compound  space group  system  method  remark  result
O vacancy with added F near the amorphous SiO2/amorphous InGaZnO4 interface (model 2)  -  a-SiO2 side of interface 1, d = 1.7 Å  HSE  one site in one model; one charge is only metastable; a nearby site is lower; a lower state of another sort isn't counted; includes a wider rearrangement of the stack; this method missed its lab check  defect level (+1/-1) above EV of a-InGaZnO4 2.73 eV
van der Waals heterostructure of monolayer WS2 on polar monolayer Al2Se3 (α-In2Se3 structure)  -  2×2/√3×√3 interface, twist θ = 30°, polar sheet strained to commensurability, its P toward WS2, contact on its CN = 4 side  r2SCAN+rVV10  not checked against measurements  valence band maximum relative to the vacuum above (at 0.29 of the way from Γ to K in the supercell's folded zone) -4.716 eV; proportion of the valence-band-edge state localised in layer 1 from the bottom 100 %; proportion of the valence-band-edge state localised in layer 2 from the bottom 0.00 %; conduction band minimum relative to the vacuum above (at K in the supercell's folded zone) -3.988 eV; CBM weight on layer 1 from the bottom 0.00 %; CBM weight on layer 2 from the bottom 100 %
amorphous In-Ga-Zn oxide (In:Ga:Zn = 5:1:3)  -  O atom (bonded to 3 In and 1 Zn at 1.99 to 2.27 Å), defect-free, quenched sample 1  r2SCAN with semicore states  such values missed their lab check; a learned potential made the glass  ¹⁷O NMR quadrupolar coupling parameter C_Q -2.33 MHz
gas-phase dissociative ionization e⁻ + SiF2(NEt2) → SiF2⁺ + NEt2 + 2 e⁻  -  -  ωB97M-V//ωB97X-D3(BJ)  not checked against measurements  thermochemical onset at 0 K 12.61 eV
Ca–Sr pair (neutral atoms, isolated)  -  lowest-energy state found, zero impact parameter, as a function of c.m. collision energy  scalar-relativistic ωB97M-V  not checked against measurements  r_min(E = 1 eV) 3.146 angstrom; r_min(E = 3 eV) 2.461 angstrom; r_min(E = 10 eV) 1.827 angstrom; r_min(E = 30 eV) 1.453 angstrom; r_min(E = 100 eV) 1.097 angstrom; r_min(E = 300 eV) 0.819 angstrom
gaseous W(NEt2)5  -  -  PBE0-D3(BJ)  -  shortest W–N bond distance between the central atom and a ligand 1.956 angstrom; longest tungsten-nitrogen distance from centre to ligand 2.035 angstrom; q(W) of the central atom, IAO 1.47 e; net Bader charge on the W center 2.44 e
amorphous InZnO_x (In/Zn = 1/2)  -  O atom (bonded to 3 In and 1 Zn at 2.01 to 2.24 Å), no defects, quench #2  r²SCAN  such values missed their lab check; a learned potential made the glass  ¹⁷O NMR quadrupolar coupling parameter C_Q 3.28 MHz; asymmetry parameter of the nuclear quadrupole interaction 0.33
interstitial oxygen in amorphous indium gallium oxide (In:Ga = 1:2)  -  at a site where it relaxes in charge state 0 to a peroxide ion, with O–Ga bonds of 1.90 and 2.05 Å on one O and 1.97 and 2.01 Å on the other  HSE06 (relaxed in HSE06)  a learned potential made the glass; not checked against measurements, and a related check on crystals missed; the RPA puts such levels lower in energy; one site in one model; includes a lasting rearrangement of the glass  E_CBM - E(0/-2) 1.39 eV
amorphous InGaZnO4 (cooled at 270 K/ps)  -  O atom (neighbours In at 2.03 Å (which has 5 O), In at 2.04 Å (5 O), In at 2.36 Å (6 O); 3.99 Å from the defect) at an O vacancy (charge 0; the missing O was bonded to 1 In, 1 Ga and 2 Zn; nearest metals In at 1.6 Å, Zn at 1.8 Å, Ga at 2.3 Å, Zn at 2.8 Å and Ga at 3.4 Å)  HSE06 ΔSCF on r2SCAN geometries  not checked against measurements; a learned potential made the glass  ΔBE(O 1s) relative to the O mean in the defect-free film -1.06 eV
Cu  Fm-3m  Hf on Cu's site at the extrinsic stacking fault on (111)  r²SCAN  this method missed its lab check  Δγ per 1% of sites (dilute random solution estimate) -3.6 mJ/m²
CoSi/Cl/CoSi stack ((001)-oriented B20 leads, 7.8 Cl atoms/nm²)  -  written bottom/top, parallel close-packed rows  PBEsol + Landauer transport  the same calculation in r2SCAN missed its lab check on sharp joins of pure metals; an idealized interface; sensitive to the cell, as the crystal has few channels; its magnetic state is unsure  specific resistance, ↑ spin channel only 137 fΩ m²; specific resistance of the spin-down channel 136 fΩ m²
the aqueous oxidation of the Ge-Si bond of GeH2(SiH3)-SiH3 (a cluster model of SiGe) by H2SO5  -  3 further explicit waters, etchant at 1 mol/L, its parts already together, one-step oxidation  PBE0-D3(BJ)/SMD//B3LYP-D4  this method missed its lab check; ωB97M-V's barriers for Ge and SiGe are far above those from measured etch rates  ΔG‡(25 °C, largest rise from reactants or any earlier minimum) 108.9 kJ mol⁻¹; log10 of the per-bond transition state theory rate in s⁻¹ at 25 °C with 1 M preformed etchant complex -6.3
clean Mo(110)  -  Ru atom (bonded to 4 C, and to 4 Mo of the surface) of intact adsorbed RuCp2, θ = 0.89 nm⁻²  r2SCAN ΔSCF on r2SCAN+rVV10 geometries  not checked against measurements; partly dissociated, with a bond stretched by over 18%; less sure for a transition metal in a compound  core-level Ru 3d5/2 binding-energy shift (relative to Ru bonded to 10 C in gaseous RuCp2, after adding the adsorbate-free surface's work function) -1.64 eV; initial-state part of the Ru 3d5/2 shift (relative to Ru bonded to 10 C in gaseous RuCp2, after adding the adsorbate-free surface's work function) 1.46 eV; final-state (screening) part of the Ru 3d5/2 shift (relative to Ru bonded to 10 C in gaseous RuCp2, after adding the adsorbate-free surface's work function) -3.10 eV
GaN  -  As–H defect pair (As_N–H_i), M_tot = 1 μ_B at q = 0, M_tot = 0 μ_B at q = -1, metastable state at q = 0  DD-r2SCAN  one charge is never the lowest (negative U); other motions may carry the capture; the carrier moves to other atoms on the way, and a lower barrier may exist; such barriers missed their lab check, and real ones can be far lower  hole capture barrier from Marcus theory (initial charge state -1) 0.46 eV
Gd-doped zinc-blende Al0.83Sc0.17N (16.7% of cations replaced)  -  fully relaxed, single Al32Sc8Gd8N48 SQS  GGA-PBEsol  the same calculation in HSE06 missed its lab check; 4f levels left out  calculated band gap (counting any defect levels) 2.57 eV
amorphous SiO2 with 4.1×10¹⁴ OH/cm²  -  reaction O-H* + RuCpEt(CO)2 → O-Ru(C5H5)(CO)2* + C2H6 (RuCpEt(CO)2 = dicarbonyl(cyclopentadienyl)(ethyl)ruthenium), 1.45 nm² surface unit cell, gas-phase pressure of 10 Pa  transition-state theory on HSE06-D3(BJ)//r2SCAN+rVV10  r2SCAN+rVV10 missed its lab check on sticking probabilities; an approximate top, which may be no true saddle; one patch of a glass that a learned potential made; the slab has a lower form  Arrhenius activation energy at 250 °C, relative to the adsorbed state 1.10 eV; log10 of the forward rate constant from the adsorbed state (s⁻¹) at 250 °C 3.5; base-10 logarithm of the reverse rate coefficient in s⁻¹ at 250 °C -2.6; log10 γ (γ = reaction probability per collision) at 250 °C -5.6
gas-phase reaction MeCpH → MeCp + H  -  MeCpH: 1-methylcyclopentadiene  r2SCAN+rVV10//PBE0-D3(BJ)  -  ΔH_rxn at 298 K 317.0 kJ mol⁻¹
4H-SiC  P6_3mc  N–O defect pair (N_C–O_C), global-minimum configuration found for each charge state  HSE  not checked against measurements  variation in defect formation energy with Fermi level at the top of the valence band, charge state +1, isotropic volume change of -1.5% 14 meV; variation in defect formation energy with Fermi level at the top of the valence band, charge state +1, isotropic volume change of +1.5% -17 meV; strain-induced shift in formation energy under -2% in-plane biaxial strain on (001), q = +1, EF = E_VBM 97 meV; strain-induced shift in formation energy under +2% in-plane biaxial strain on (001), q = +1, EF = E_VBM -40 meV; ΔE_form (-1% strain, uniaxial stress ∥ [100], q = +1, EF at VBM, most stable orientation) -23 meV; ΔE_form (+1% strain, uniaxial stress ∥ [100], q = +1, EF at VBM, most stable orientation) -146 meV
bare Ru(0001)  -  reaction tBuCOOH → C5H9O2* + H* (by C-H scission; tBuCOOH = pivalic acid), 1.01 nm² cell  optB88-vdW//r2SCAN+rVV10  not checked against measurements  ΔE_rxn (separated reactants → adsorbed products) -0.63 eV
HfAl  Cmcm  stoichiometric crystal  RPBE + transition-state theory with r2SCAN vibrations  the same calculation in r2SCAN missed its lab check on diffusion in compounds; a lower path may exist  Ea of Al net-transport diffusivity (not tracer) at 300 °C, ∥ c 2.89 eV; base-10 logarithm of the net-transport diffusion coefficient of aluminum along [001], as distinct from its tracer value, in cm²/s at 100 °C -40.1; base-10 logarithm of the net-transport diffusion coefficient of aluminum along [001], as distinct from its tracer value, in cm²/s at 300 °C -26.5; base-10 logarithm of the net-transport diffusion coefficient of aluminum along [001], as distinct from its tracer value, in cm²/s at 400 °C -22.7
RuAl  Pm-3m  stretched along [111] with all other stress components relaxed to a constant 2 GPa hydrostatic tension, stress and strain in excess of their hydrostatic values  r²SCAN  not checked against measurements; run without spin, though a magnetic state lies lower at the highest stress; in r2SCAN an instability sets in before the peak  ideal tensile strength (first maximum of the true stress) 23.7 GPa; ε_eng at peak tensile stress 17.5 %
Rh(CH3C(CH2)CH3)Cl2/RhAl(110) (Al/Rh-terminated)  -  -  rev-vdW-DF2  some starts fell apart, so it may be short-lived  minimum adsorbate–surface Rh–Al distance 2.47 angstrom; shortest bond from adsorbate Rh to surface Rh 2.95 angstrom; minimum adsorbate–surface Cl–Al distance 2.50 angstrom; minimum adsorbate–surface Cl–Rh distance 2.54 angstrom; length of the longest Rh-C bond within the adsorbed species 2.50 angstrom; longest C–C bond in the adsorbed species 1.50 angstrom
a-Si3N4 with 4.3 NH2/nm² and 4.3 NH/nm²  -  reaction N-H* + MoCl5 → N-MoCl4* + HCl at a full inhibitor layer of benzoic acid (bound by PhCOOH + NH2* → C7H5O2* + NH3; 4.3 per nm²), less one molecule per cell,, simulation cell cross-section 1.16 nm²  r2SCAN+rVV10  one patch of a glass that a learned potential made; the slab has a lower form  Mo–N distance between the reacting atoms in the transition state 1.97 angstrom; N–H distance between the reacting atoms in the transition state 1.49 angstrom; Mo–Cl distance between the reacting atoms in the transition state 2.68 angstrom; H–Cl distance between the reacting atoms in the transition state 1.43 angstrom
C in place of one Ni atom 1.4 Å below the Al-terminated NiAl(100) surface  -  C relaxes off the site  RPBE on rescaled rev-vdW-DF2 geometries  the same calculation in rev-vdW-DF2 missed its lab check on pure metals; reference state: run without spin, though it may be magnetic  energy of segregation from the corresponding site 4.3 Å deep to this site (negative if favorable) -2.54 eV